Calculated properties

GGA-PBEsol run on Mo2Ru5 [R-3m, no. 166], (10-11) facet, d_slab = 9.3 Å finished: work function = 4.59 eV
r2SCAN+SOC run on CaYPd6 [P4/mmm], neutral Ca vacancy, 32-atom cell finished: density of states within about 0.4 eV of the Fermi level = 0.719 states/eV per atom